Calculated properties

DFT-HSE06 gives MgSn5Se6 [C2/m] (+1.8% shear strain between [100] and [010]) a mean distance to the nearest neighbour of 2.840 Å, a shortest distance from Se to its first shell of neighbours of 2.757 Å and a longest distance from Se to its first shell of neighbours of 3.272 Å.
DFT-HSE06 predicts that Rb$_2$PbTe$_2$ [Ibam] (+1.5% biaxial strain in the (001) plane, other dimensions held) has a mean distance to the nearest neighbour of 3.389 Å, a shortest distance from Te to its first shell of neighbours of 3.161 Å and a longest distance from Te to its first shell of neighbours of 3.161 Å.
DFT-PBEsol predicts that ordered MnSe$_{0.75}$S$_{0.25}$ [P-43m] (on the lattice of Mg4Se3S) has a mean distance to the nearest neighbour of 2.499 Å and a mean distance from the Mn site to its 4 nearest neighbours of 2.540 Å.
DFT-r2SCAN gives BaNi$_2$Zn$_3$ [Cmcm] (+1.12% shear strain between [001] and [010]) a mean distance to the nearest neighbour of 2.584 Å, a shortest distance from Zn to its first shell of neighbours of 2.447 Å and a longest distance from Zn to its first shell of neighbours of 2.810 Å.
DFT-r2SCAN predicts that ordered Sn$_{1.25}$Si$_{0.75}$Pb [P3m1] (+3% biaxial strain in the (11-20) plane, other dimensions held) has a mean distance to the nearest neighbour of 2.767 Å, a shortest distance from Pb to its first shell of neighbours of 2.778 Å and a longest distance from Pb to its first shell of neighbours of 3.116 Å.
DFT-r2SCAN gives Nb12O29 [C2/m] (+1.6% biaxial strain in the (100) plane, other dimensions held) a mean distance to the nearest neighbour of 1.877 Å, a shortest distance from O to its first shell of neighbours of 1.756 Å and a longest distance from O to its first shell of neighbours of 2.438 Å.
rev-vdW-DF2 predicts that hafnium tungstate [P-3m1] (+2% biaxial strain in the (0001) plane, other dimensions held) has a mean distance to the nearest neighbour of 1.816 Å, a shortest distance from O to its first shell of neighbours of 1.741 Å and a longest distance from O to its first shell of neighbours of 1.821 Å.
DFT-r2SCAN predicts that YScGa$_2$N$_4$ [R3m] (on the lattice of YScIn2N4) has a mean distance to the nearest neighbour of 2.267 Å and a mean distance from the Ga site to its 6 nearest neighbours of 2.303 Å.
DFT-r2SCAN predicts that MnAl6 [Cmcm] (+2.4% shear strain between [001] and [100]) has a mean distance to the nearest neighbour of 2.474 Å, a shortest distance from Mn to its first shell of neighbours of 2.414 Å and a longest distance from Mn to its first shell of neighbours of 2.612 Å.
DFT-PBEsol gives CuAl2-type iron digermanide (+3% shear strain between [110] and [001]) a mean distance to the nearest neighbour of 2.478 Å, a shortest distance from Ge to its first shell of neighbours of 2.483 Å and a longest distance from Ge to its first shell of neighbours of 3.107 Å.
DFT-r2SCAN predicts that MnOs$_6$Ga$_6$ [Immm] (on the lattice of MnFe6Ga6) has a mean distance to the nearest neighbour of 2.518 Å and a mean distance from the Os site to its 10 nearest neighbours of 2.532 Å.
DFT-r2SCAN predicts that MoRu$_6$ [C2/m] (-2.4% biaxial strain in the (001) plane, other dimensions held) has a mean distance to the nearest neighbour of 2.628 Å, a shortest distance from Mo to its first shell of neighbours of 2.649 Å and a longest distance from Mo to its first shell of neighbours of 2.704 Å.